First-principles data

formula; space group; case; functional; remark; result
TaNb6C3N4; Cm; neutral B at an interstitial site, 42-atom simulation cell; vdW-DF; -; D(E) averaged from about 0.4 eV below to about 0.4 eV above EF 0.370 states/eV per atom
Ca2MnI6; -; 2D form; HSE12s; -; "calculated maximum gap around the Fermi energy 4.708 eV; calculated electronic gap between occupied and empty levels 4.708 eV; largest on-site spin moment 4.619 Bohr magnetons"
V2AlFe5; C222; -; r²SCAN; doubtful; "ρ 6.852 g cm⁻³; average distance from each atom to its closest neighbor 2.466 Å; a 4.946 Å; unit-cell parameter b 8.090 Å; unit cell dimension c 4.943 Å; mean Al–neighbor distance (12 nearest neighbors) 2.611 Å"
Co3PtNi2; I4_1/amd; -; r²SCAN; -; magnetic moment 1.27 Bohr magnetons per atom
Ni7Ge2Si; I4/mmm; (100) surface, 7.2 Å film; PET-OMat-S (machine-learned potential); -; E_surf 1.38 J m⁻²
ordered SnS0.25Se1.75; -; Sb dopant on a Se site (site 7 of 7) in a sheet, 1 out of 21; r²SCAN; -; electron work function 5.94 eV
TaMoN; P4/nmm; Sb substituting for Mo, 1 in 8; r²SCAN; -; substitution energy E_sub 2.94 eV
YRhAu2; I-4m2; neutral Xe at an interstitial site, 32-atom simulation cell; HSE; doubtful: a label or description may not fit the structure that was computed; D(E) averaged from about 0.4 eV below to about 0.4 eV above EF 0.293 states/eV per atom
Y4P3Se; I4/mmm; Hf dopant on an Y site (next to 5 P and 1 Se), 1 out of 16; HSE; -; D(E) averaged from about 0.4 eV below to about 0.4 eV above EF 0.215 states/eV per atom
CoPt2Ni; Pmm2; (110) surface, 4.3 Å film; GGA-PBEsol; -; magnetic moment 0.88 Bohr magnetons per atom
ZrTi4Ir; C2/m; (100) surface, 4.0 Å film; rev-vdW-DF2; -; calculated electronic band gap 0.00 eV
Sc3ZrPd12; P4/mmm; -; r²SCAN; -; "a 3.980 Å; unit cell dimension c 15.92 Å"
BaCuSn; C2/m; (1 1 0) surface plane, 8.3 Å slab; GGA-PBEsol; -; E_surf 0.81 J m⁻²
Pt2ZnGa2; P4/mbm; (1 0 0) surface plane, 3.5 Å slab; HSE; -; calculated electronic band gap 0.00 eV
TaIrO4; C2/m; (0 0 1) surface plane, 12.7 Å slab; HSE; -; ionization potential (IP) 4.97 eV
Ca3Zn; Cmcm; -; r²SCAN; -; "a 4.028 Å; unit-cell parameter b 13.42 Å; unit cell dimension c 10.15 Å"
SiSb4Te7; P-3m1; P substituting for Si, 1 in 4; r2SCAN+rVV10; -; "a 4.253 Å; unit cell dimension c 24.03 Å; mean dopant-site bond length (CN = 6) 2.952 Å; ΔV_atom/V_atom 0.126 %"
NbV2Ga2; C2/m; -; PET-OMat-S (machine-learned potential); -; E_f -0.19 eV/atom
AgVF6; C2/m; neutral H at an interstitial site, 32-atom simulation cell; mBEEF; -; "total magnetic moment per cell 1 Bohr magnetons; largest on-site spin moment 0.787 Bohr magnetons"
TaRu2Fe; Fm-3m; neutral Fe-on-Ta antisite, 32-atom cell; r²SCAN; -; "spin polarization ratio near the Fermi energy -12.80 %; total magnetic moment per cell 41.58 Bohr magnetons; largest on-site spin moment 3.413 Bohr magnetons"
HfBiTe; R-3m; -; r2SCAN+D3(BJ); -; E_f -0.48 eV/atom
LaYGa2O6; R32; -; DFT-LDA; -; E_f -2.98 eV/atom
Ti2CoCu3Al2; Pm; Zn dopant on an Al site (5-fold site), 1 out of 8; r²SCAN; doubtful: the result may have an error that comes from the set-up or the analysis; mean dopant-site bond length (CN = 5) 2.559 Å
Ca3W2N6; I4/mmm; (1 0 1) surface plane, 3.8 Å slab; GGA-PBEsol; -; calculated minimum direct band gap 2.259 eV